Computed values

- lanthanum aluminum silicide LaAl2Si2 in P-3m1: r²SCAN crystal density 3.797 g cm⁻³, mean NN distance 2.640 Å, lattice parameter a 4.224 Å, c-axis lattice parameter 7.049 Å, Si-site bond length averaged over the 4 nearest neighbours 2.525 Å
- TeBiBr in P3m1: r2SCAN+D3(BJ) crystal density 6.553 g cm⁻³, mean NN distance 3.049 Å, lattice parameter a 4.288 Å, c-axis lattice parameter 6.629 Å, Bi-site bond length averaged over the 6 nearest neighbours 3.063 Å; vs expt.: density 6.65 g/cm³ (experimental density), a = 4.23 Å (CdI2 type (C6))
- Sn3O4 in Pbam: r²SCAN crystal density 6.026 g cm⁻³, mean NN distance 2.101 Å, unit-cell parameter b 9.301 Å, c-axis lattice parameter 3.235 Å, Sn-site bond length averaged over the 6 nearest neighbours 2.435 Å
- sodium cadmium gallium selenide NaCd2GaSe4 in I-4: r²SCAN crystal density 4.720 g cm⁻³, mean NN distance 2.527 Å, lattice parameter a 6.003 Å, c-axis lattice parameter 12.37 Å, Na-site bond length averaged over the 4 nearest neighbours 2.760 Å
- niobium cobalt silicide NbCoSi2 in P4/nmm: r²SCAN crystal density 6.338 g cm⁻³, mean NN distance 2.428 Å, lattice parameter a 3.581 Å, c-axis lattice parameter 8.500 Å, Co-site bond length averaged over the 8 nearest neighbours 2.390 Å
- ordered Sr0.5Ca0.5GeTe0.5S1.5 in Pm: r²SCAN crystal density 3.902 g cm⁻³, mean NN distance 2.627 Å, lattice parameter a 7.320 Å, unit-cell parameter b 4.073 Å, c-axis lattice parameter 7.492 Å, conventional unit-cell parameter β 108.9 degrees
- MgPd3Ag2 intermetallic in P-3m1: r²SCAN crystal density 9.734 g cm⁻³, mean NN distance 2.728 Å, lattice parameter a 4.481 Å, c-axis lattice parameter 5.487 Å, Ag-site bond length averaged over the 8 nearest neighbours 2.752 Å
- RbNCO in R3m: HSE06 crystal density 2.255 g cm⁻³, mean NN distance 1.642 Å, lattice parameter a 4.457 Å, c-axis lattice parameter 16.38 Å, Rb-site bond length averaged over the 6 nearest neighbours 2.992 Å